At the r2SCAN + Boltzmann transport with a constant relaxation time level, YCu2Si2 in I4/mmm (r2SCAN structure) (remark: this method missed its lab check on Hall coefficients for a constant mean free path) shows an ordinary low-field Hall coefficient RH for B ∥ a at 295 K (negative for electrons) of 1.84 ×10⁻¹⁰ m³/C, an ordinary Hall coefficient R0 in the low-field limit (T = 295 K, H ∥ c, negative for electrons) of 0.899 ×10⁻¹⁰ m³/C and an orientation-averaged normal Hall coefficient at 295 K (low field, negative for n-type conduction) of 1.53 ×10⁻¹⁰ m³/C.

At the GGA-PBEsol level, D019 MoRh3 in P6_3/mmc, hexagonal (remark: not checked against measurements) shows a Sharvin conductance per unit area through the (0001) plane of 0.861 ×10¹⁵ S/m², a Sharvin conductance per unit area through the (10-10) plane of 0.766 ×10¹⁵ S/m², a Sharvin conductance per unit area through the (11-20) plane of 0.772 ×10¹⁵ S/m², a Sharvin conductance per unit area through the (10-11) plane of 0.893 ×10¹⁵ S/m² and a ballistic conductance per area, mean over all planes of 0.847 ×10¹⁵ S/m².

According to r²SCAN, Ag_i in amorphous Ta4N (relaxed from the largest voids, site-averaged) (remark: this method missed its lab check; a learned potential made the glass; other atoms move most in some hops; single hops understate the barrier to diffusion) has a lowest barrier for a single hop of 2.13 eV and a saddle-point energy of the lowest-barrier hop relative to bulk Ag of 3.18 eV.

According to HSE06 on r2SCAN geometries, an O atom (bonded to 2 In and 1 Zn at 1.94 to 2.07 Å) in underdense amorphous InGaZnO4 of density 5.53 g/cm³ (non-defective cell, melt-quench realization 5) (remark: such values missed their lab check; a learned potential made the glass) has a ¹⁷O QCC (C_Q) of 5.01 MHz.

According to harmonic transition-state theory on optB88-vdW//rev-vdW-DF2, the elementary step CH3CH2CH2CH3* → CH3CH2CH2CH2* + H* on the Ru/Si-terminated (110) surface of RuSi in the CsCl structure type (remark: the same calculation in rev-vdW-DF2 missed its lab check on barriers) has a decadic logarithm of the forward rate coefficient in s⁻¹ at 200 °C of 1.0, a decadic logarithm of the forward rate coefficient in s⁻¹ at 300 °C of 2.9, a decadic logarithm of the forward rate coefficient in s⁻¹ at 400 °C of 4.2, a log10 of the reverse reaction rate per site in s⁻¹ at unit coverages and 300 °C of 7.8 and a log10 of the reaction probability per incident gas molecule at 300 °C of -8.5.

According to r2SCAN+rVV10, the reaction Si-H* + PCl3 → Si-PCl2* + HCl on H-passivated Si(110) with a single H bonded to every outermost Si atom (in-plane cell area 1.25 nm²) has a H–Cl separation at the saddle point for the bond that forms of 1.90 Å, a P–Si separation at the saddle point for the bond that forms of 2.60 Å, a Si–H separation at the saddle point for the bond that breaks of 1.64 Å, a P–Cl separation at the saddle point for the bond that breaks of 2.64 Å and a lower bound on ν_imag of the transition state of 300 cm^-1.

According to ωB97M-V/C-PCM//B3LYP-D4, water attack on cluster-modeled SiGe (SiH2(GeH3)-GeH3) with Si-Ge bond rupture in aqueous solution (associative mechanism, in pure water, 3 extra water molecules treated explicitly) (remark: this method missed its lab check; ωB97M-V's barriers for Ge and SiGe are far above those from measured etch rates) has a ΔG‡ at 25 °C (maximum rise in G from the reactants or any prior minimum) of 130.0 kJ mol⁻¹ and a log10 of the per-bond transition state theory rate in s⁻¹ at 25 °C in pure H2O of -10.0.

At the rev-vdW-DF2 level, breakdown of Ir(CH2CHCH2)(CO)2 already adsorbed on Al/Ir-terminated IrAl(110) into Ir(CH2CHCH2)(CO)* and CO* (remark: this method puts whole depositions too far uphill) shows an energy of reaction with all species adsorbed separately of -0.48 eV.

According to r2SCAN+rVV10, MoO2Br2 adsorbed on AlN(0001) surface terminated by NH2 on three quarters of the top Al and by NH3 on the remaining quarter (in-plane cell area 1.00 nm²) (remark: not checked against measurements; includes a surface proton's move; the polar slab has an unscreened field) has a non-dissociative adsorption energy (negative if bound) of -0.82 eV.

At the LAK on r2SCAN geometries level, an O atom (bonded to 3 In and 1 Ga; 3.66 Å from the defect) at interstitial H (charge +1; as a hydroxyl; nearest metals In at 2.6 Å, Ga at 2.6 Å, In at 2.7 Å, Ga at 2.7 Å and Ga at 3.0 Å) in amorphous indium gallium zinc oxide with an atomic ratio of In:Ga:Zn = 2:2:1 (remark: such values missed their lab check; a learned potential made the glass) shows a ¹⁷O QCC (C_Q) of 3.30 MHz.

According to rev-vdW-DF2, C2H6 on Ru(10-15) (remark: this method missed its lab check on binding energies) has a free energy of adsorption with harmonic vibrational contributions at 200 °C and 10 Pa of 0.53 eV, a free energy of adsorption with harmonic vibrational contributions at 300 °C and 10 Pa of 0.73 eV and a free energy of adsorption with harmonic vibrational contributions at 400 °C and 10 Pa of 0.94 eV.

At the r2SCAN on r2SCAN+rVV10 geometries level, an N atom (in C8H25N4Sn; bonded to H, 2 C and Sn; donating an H bond to O) of reacted Sn(NMe2)4 (turned into C8H25N4Sn (with H from the slab, on Hf and O)) on hydroxylated monoclinic HfO2 (-111) facet with 2.3 terminal OH and 2.3 μ-OH groups per nm² (coverage = 0.76/nm2) (remark: other products may be lower) shows a Bader effective charge of nitrogen in the ground state of -1.19 e, a Bader charge on N in the core-hole state, including the charge of the hole of -1.20 e and a gain in QTAIM electron population of the adsorbate due to the core hole (exaggerates the charge transfer) of 0.17.

According to r²SCAN, a Zn atom (bonded to 5 O; 3.76 Å from the defect) at an O vacancy (charge +2; the missing O was bonded to 4 Zn; nearest metals Zn at 1.9 Å, Zn at 2.0 Å, Zn at 2.1 Å, Zn at 2.5 Å and Zn at 2.9 Å) in amorphous indium zinc oxide with an atomic In:Zn ratio of 1:5 (remark: such values missed their lab check; a learned potential made the glass) has a ⁶⁷Zn C_Q of 13.2 MHz and a quadrupolar asymmetry of 0.59.

According to ωB97M-V//ωB97X-D3(BJ), gaseous MoO2Me⁻ (anion of: methyldioxomolybdenum) (remark: a ground state's spin is unsure) has a lowest-energy spin multiplicity of 3.

According to ωB97M-V/SMD//B3LYP-D4, the aqueous oxidation of the Si-Si bond of Si(SiH3)(OH)2-SiH3 (a cluster model of silicon) by peracetic acid with HF (1 mol dm⁻³ preassociated etchant, 3 further water molecules treated explicitly, oxidation in more than one elementary step) (remark: this method missed its lab check) has a ΔG‡ component at 25 °C from the electronic energy in vacuum of 7.8 kJ mol⁻¹, an implicit solvation contribution to the free energy barrier at 25 °C of 6.8 kJ mol⁻¹, a ZPE correction to the activation free energy at 25 °C of 5.6 kJ mol⁻¹, a thermal enthalpy component of the free energy barrier at 25 °C of -4.1 kJ mol⁻¹ and an entropic barrier −TΔS‡ at 25 °C of 63.1 kJ mol⁻¹.

At the PBEsol on HSE06 geometries level, a Si dangling bond (backed by three O) with added SH (charge 0; 3.3 Å into the amorphous SiO2 from the interface; nearest its centre are S at 0.8 Å, H at 1.2 Å and Si at 1.5 Å) in a stack of SiO2 on (001) silicon (remark: atoms' shifts narrowly missed their lab check; one small model of the interface) shows an initial-state Si 2p binding energy shift due to the defect, for a single atom 1.5 Å from the defect centre of 0.67 eV, an initial-state O 1s binding energy shift due to the defect, for a single atom 2.2 Å from the defect centre of 0.19 eV, an initial-state O 1s binding energy shift due to the defect, for a single atom 2.5 Å from the defect centre of 0.12 eV, an initial-state O 1s binding energy shift due to the defect, for a single atom 2.8 Å from the defect centre of 0.23 eV, an initial-state O 1s binding energy shift due to the defect, for a single atom 3.3 Å from the defect centre of -0.07 eV and an initial-state O 1s binding energy shift due to the defect, for a single atom 3.4 Å from the defect centre of 0.00 eV.

According to optB88-vdW//rev-vdW-DF2, N(CH3)3 adsorbed on Cu(111) (remark: the same calculation in rev-vdW-DF2 missed its lab check on binding energies) has a free energy of adsorption with harmonic vibrational contributions at 200 °C and 10 Pa of 0.34 eV, a free energy of adsorption with harmonic vibrational contributions at 300 °C and 10 Pa of 0.58 eV and a free energy of adsorption with harmonic vibrational contributions at 400 °C and 10 Pa of 0.82 eV.

According to B3LYP-D4/C-PCM, the second transition state in the aqueous cleavage of the Si-O bond of Si(NH2)2(OH)-OSiH3 (a cluster model of silicon oxynitride) by water (3 further explicit waters, in pure water, associative path; at this point: H transfer) has an interatomic distance r(Si-O) for the bond to the departing group of 1.671 Å and an absolute value of the imaginary frequency of 919 cm^-1.

According to rev-vdW-DF2, decomposition of adsorbed Mo(CO)(NO) to adsorbed Mo(CO) and adsorbed NO on the Mo(110) surface (remark: this method missed its lab check; the saddle has no imaginary mode on a rigid slab; an earlier saddle may be higher) has an activation energy from the adsorbed reactant of 0.75 eV.

According to PBEsol on HSE06 geometries, a Si dangling bond (backed by three Si, a centre of the Pb family) (charge +1; 0.5 Å into the Si from the Si/SiO2 interface at the channel's upper face; nearest its centre are Si at 0.0 Å, O at 2.0 Å and Si at 2.3 Å) in a stack of Si(110)/SiO2/HfO2 stack (remark: atoms' shifts narrowly missed their lab check; one small model of the interface) has a defect-induced Si 2p core-level binding energy shift (initial-state approximation, single atom at 3.3 Å from the defect centre, lower-valued of 2 groups there) of 0.83 eV, a change in Si 2p binding energy on introducing the defect (initial-state model, single atom, higher in value of 2 kinds of site 3.3 Å from the defect centre) of 0.89 eV, an initial-state O 1s binding energy shift due to the defect, for a single atom 3.4 Å from the defect centre of 0.46 eV, a defect-induced O 1s core-level binding energy shift (initial-state approximation, single atom at 3.5 Å from the defect centre, lower-valued of 2 groups there) of 0.28 eV, a change in O 1s binding energy on introducing the defect (initial-state model, single atom, higher in value of 2 kinds of site 3.5 Å from the defect centre) of 0.46 eV and a defect-induced Si 2p core-level binding energy shift (initial-state approximation, single atom at 3.8 Å from the defect centre, lower-valued of 2 groups there) of 0.11 eV.

According to vdW-DF2, atomic F adsorbed on bare Nb(110) (coverage 0.81 per nm²) (remark: the same calculation in r2SCAN+rVV10 missed its lab check) has an energy of adsorption, negative when adsorption is favorable of -5.68 eV and an adsorption energy relative to ½ F2 of -4.76 eV.

At the rev-vdW-DF2 level, CH3I(a) → CH3(a) + I(a) on the Si-terminated (111) face of NiSi2 shows a r(C···I) of the scissile bond in the transition structure of 2.55 Å, an imaginary frequency of the transition state (magnitude, rigid slab) of 392 cm^-1, a net atomic Bader charges summed over the adsorbate in the transition state of -0.11 e and a zero-point energy correction to the forward activation energy of -0.03 eV.

According to optB88-vdW//rev-vdW-DF2, cementite-type Pd3Si (remark: counts from a falsely ferromagnetic state of an element) has a formation enthalpy at 298 K including harmonic vibrational contributions of -0.546 eV/atom.

According to r2SCAN on r2SCAN+rVV10 geometries, a free-standing ZrO2 slab (parent phase: monoclinic P21/c, orientation: (-111), cation layers: 4) (bare surfaces) (remark: not checked against measurements) has a surface energy γ (mean of both faces) of 1.1 J/m2, an energy difference E − Em (m: bulk monoclinic P21/c phase) of 394.3 meV per cation and a vacuum-level difference ΔE_vac between the two sides (absolute value) of 0.00 eV.